Computed values

According to SOGGA, Ra4TeSeF4 (No. 65) has a formation energy of -2.93 eV/atom.
At the HSE level, LiZrCu4 (No. 216) shows a formation energy of -0.05 eV/atom.
According to r2SCAN+SOC, ordered Hf0.5Zr0.5Cu (No. 99) has a volume of 17.0 Å³/atom.
According to rVV10, WMoS4 (R3m) has a formation energy of -0.93 eV/atom.
At the PET-MAD-S 1.6 (machine-learned potential) level, HfTiCN (No. 51) shows a lowest optical phonon at the zone centre (negative if imaginary) of 138.5 cm⁻¹.
According to r²SCAN, PdAu2In (No. 123) has a volume of 17.5 Å³/atom.
At the MS2 level, VGaF6 (No. 148) ((0001) biaxial strain, ε = +1.5%) shows a largest spin moment on one atom of 1.817 μB.
At the HSE12s level, WRuNi2 (No. 119) shows a density of states within about 0.2 eV of the Fermi level of 0.481 states/eV per atom and a mean Fermi velocity of 4.976 10⁵ m/s.
At the GGA-PBEsol level, LiLuNiSn (No. 216) ((001) biaxial strain, ε = +1%) shows a lowest optical phonon at the zone centre (negative if imaginary) of 142.6 cm⁻¹.
According to LDA, Sc2AlF9 (No. 164) has a volume of 14.1 Å³/atom.
According to r2SCAN+SOC, NbAgCu4 (No. 216) has a density of states within about 0.2 eV of the Fermi level of 0.454 states/eV per atom.
At the r²SCAN level, PdPbF6 (No. 148) shows a lowest optical phonon at the zone centre (negative if imaginary) of 86.92 cm⁻¹, a mean electronic relative permittivity of 3.506 and a long-wavelength refractive index (mean over directions) of 1.873.
According to MACE-MPA-0+D3(BJ) (machine-learned potential), ordered Ba0.75Sr0.25O2 (No. 71) has a volume of 16.5 Å³/atom.
According to MS0, TaNb2Mo5 (No. 139) ((001) biaxial strain, ε = -1.5%) has a density of states within about 0.2 eV of the Fermi level of 0.522 states/eV per atom, an energy relative to the unstrained cell of 11.29 meV/atom and a mean in-plane stress, positive in tension of -7.322 GPa.
At the HSE level, ZnGa2STe2Se (P1) (+1.6% biaxial strain in the (100) plane) shows a calculated smallest direct gap of 1.800 eV.
According to r2SCAN-L, In3GaP3Sb (No. 160) has a hole mass (harmonic mean over directions) of 0.116 m_e.
At the GGA-PBEsol level, SrCaNi2Ag2Si4 (No. 21) shows a longitudinal speed of sound in a polycrystal of 5.452 km/s, a transverse speed of sound in a polycrystal of 2.935 km/s and an elastic Debye temperature of 377.7 K.
At the r²SCAN level, ordered NaBr0.25Cl0.75 (No. 221) shows a density of 2.517 g/cm³, a mean distance to the nearest neighbour of 2.842 Å, a lattice constant a of 5.683 Å, a mean distance from Br to its 6 nearest neighbours of 2.842 Å and a mean distance from Cl to its 6 nearest neighbours of 2.842 Å.
According to HSE03, Zr3CdC (Pm-3m) has a calculated band gap of 0.00 eV.
According to PET-OMAD-S (machine-learned potential), ZrGaAl2 (I4/mmm) (remark: without LO-TO splitting) has a highest zone-center phonon frequency of 300 cm-1.
At the LDA level, Cd5S2Se2Te (No. 44) shows a calculated band gap of 0.33 eV.
At the GGA-PBEsol level, CoPtCu (No. 44) shows a volume of 12.4 Å³/atom.
According to MACE-MPA-0 (machine-learned potential), Cu3CdZn2O6 (No. 156) has a lowest optical phonon at the zone centre (negative if imaginary) of 34.23 cm⁻¹.
At the GGA-PBEsol level, In5Al2P4As3 (No. 160) ((0001) biaxial strain, ε = +2.4%) (remark: without LO-TO splitting) shows a highest zone-center phonon frequency of 423 cm-1.
According to r²SCAN, AlRuPdIn (F-43m) has a density of states within about 0.2 eV of the Fermi level of 0.401 states/eV per atom and a mean Fermi velocity of 5.076 10⁵ m/s.
According to r²SCAN, Y2AgSn (Fm-3m) has an elastic constant C44 of 41.05 GPa, a Poisson's ratio (Hill average) of 0.328, a longitudinal speed of sound in a polycrystal of 4.032 km/s, a transverse speed of sound in a polycrystal of 2.039 km/s and an elastic Debye temperature of 232.3 K.
At the GGA-PBEsol level, Be2CuGaTe4 (No. 121) shows a mean electron effective mass of 0.33 m_e.
According to r²SCAN, CaCuP (P63/mmc) has a volume of 18.3 Å³/atom.
At the GGA-PBEsol level, RuCo2Ga3 (No. 123) shows a volume of 12.1 Å³/atom.
According to r²SCAN, Nb2PtPd (I4/mmm) (on the lattice of Nb2PtNi) has a mean distance to the nearest neighbour of 2.744 Å and a mean distance from the Pd site to its 12 nearest neighbours of 2.779 Å.
At the EAM (force field) level, PtAg2Cu4 (No. 139) (remark: doubtful: it relaxed to a cell whose proportions differ from the given one's by over 8%) shows a bulk modulus of 107 GPa.
At the vdW-DF3-opt2 level, ZrCo2P2 (No. 164) (uniaxial [11-20] strain of +3%) shows a density of states within about 0.2 eV of the Fermi level of 0.828 states/eV per atom, an energy relative to the unstrained cell of 7.110 meV/atom and a uniaxial stress, positive in tension of 5.733 GPa.